tetragonal perovskite PbTiO3 ((001) in-plane biaxial strain of +1.6%) was studied in HSE06, where its calculated VBM–CBM gap equals 2.85 eV.
A sheet of Mo4SSeTe6 was studied in PBE, where its DOS near E_F (about ±0.2 eV) equals 0.317 states/eV per atom.
Within r²SCAN, AlInC3N6 (R3c) is found to have a ΔH_f of -0.31 eV atom⁻¹.
La1 Li1 O6 Ru2 (Imm2) was studied in PBEsol, where its DOS near E_F (about ±0.2 eV) equals 0.777 states/eV per atom, its spin polarization P close to the Fermi level equals 4.65 % and its highest spin moment of any atom equals 0.391 μB.